DFT results

Within WC+SOC, rock-salt LaSb in Fm-3m (+2% biaxial strain in the (001) plane) (remark: doubtful) is found to have an electronic DOS in a window of about ±0.2 eV centered on the Fermi energy of 0.146 states/eV per atom. SbBP$_2$ in No. 164 was studied in DFT-LDA, where its frequency of the lowest Γ-point optical mode (negative values denote imaginary frequencies) equals -47.88 1/cm. Within r2SCAN meta-GGA, Sn$_3$Se$_4$Te$_2$ in No. 164 ((0001) in-plane biaxial strain of +2%, no out-of-plane cell relaxation) (remark: doubtful: the k-mesh, or the interpolation on it, may be too coarse) is found to have an electronic DOS in a window of about ±0.2 eV centered on the Fermi energy of 0.186 states/eV per atom. Nb3Mn8Al in P3m1 was studied in PET-OMat-S (machine-learned potential), where its average volume per atom equals 13 Å³ per atom. Within DFT (PBEsol), Au$_2$Cl$_3$ in No. 167 is found to have an electronic DOS in a window of about ±0.2 eV centered on the Fermi energy of 0.856 states/eV per atom. ordered Sn$_{0.25}$Ge$_{0.5}$Si$_{0.25}$O$_2$ in No. 12 was studied in DFT-LDA, where its direction-averaged hole mass m$_h$ (harmonic mean) equals 1.361 m₀, its VRH shear modulus G equals 140.3 GPa and its Hill Young's modulus E$_H$ equals 354.3 GPa. Within DFT (PBEsol), InBAsSb in Pmm2 (+0.5% biaxial strain in the (001) plane) is found to have a distance from B to its farthest first-shell neighbor of 2.072 Å and a lattice strain perpendicular to the (001) planes of -0.605 %. Within r2SCAN meta-GGA, ordered Zr$_{0.4}$Ti$_{0.6}$N in No. 12 (uniaxial [001] strain of +3%, laterally clamped) is found to have an average nearest-neighbour interatomic distance of 2.156 Å, a smallest first-neighbour distance of titanium of 2.117 Å and a distance from Ti to its farthest first-shell neighbor of 2.267 Å. Within PET-MAD-S 1.6 (machine-learned potential), WTi$_4$C$_2$N$_3$ in No. 160 is found to have an elastic modulus C$_{44}$ of 172.1 GPa, a Poisson's ratio (Voigt–Reuss–Hill average) of 0.265, a longitudinal sound speed in the polycrystalline material of 7.811 km s⁻¹, a transverse elastic wave velocity in the polycrystal of 4.415 km s⁻¹ and a Θ$_D$ (elastic) of 681.2 K. CdMg$_2$SbCl$_3$ in No. 123 was studied in DFT (PBE) (remark: doubtful), where its electronic DOS in a window of about ±0.2 eV centered on the Fermi energy equals 0.016 states/eV per atom. Within DFT (PBEsol), Ga3P2As in Imm2 is found to have a VRH shear modulus G of 49.82 GPa, a Hill Young's modulus E$_H$ of 123.7 GPa, a Poisson's ratio (Voigt–Reuss–Hill average) of 0.241, an empirical Vickers hardness estimate of 7.523 GPa and a longitudinal sound speed in the polycrystalline material of 5.646 km s⁻¹. Within DFT (PBEsol), ordered Al$_{0.5}$Ga$_{0.5}$F$_3$ in No. 148 ((0001) in-plane biaxial strain of +1.5%) is found to have a calculated E$_{gap}$ of 5.6 eV. Within PET-OMat-S+D3(BJ) (machine-learned potential), Li5PH2 in P4/mmm is found to have an elastic modulus C$_{11}$ of 77.34 GPa, an elastic modulus C$_{12}$ of 3.15 GPa, an elastic modulus C$_{13}$ of 3.10 GPa, an elastic modulus C$_{33}$ of 24.21 GPa and an elastic modulus C$_{44}$ of -15.04 GPa. Within DFT (PBEsol), Ga$_3$In$_2$AsN$_4$ in No. 1 (+1.6% [001] uniaxial strain) (remark: doubtful: the gap is so narrow that the bands may be inverted) is found to have an average electron effective mass of 0.03 m₀. AlSc$_5$N$_6$ in No. 12 ((001) in-plane biaxial strain of -0.8%) was studied in DFT (PBE), where its average volume per atom equals 11 Å³ per atom. Within PBE+U, a sheet of chromium sulfur bromide (uniaxial ΔL/L$_0$ = -1.2% along the in-plane direction orthogonal to a shortest lattice vector) is found to have a net magnetic moment μ of 1.0 μ_B/atom.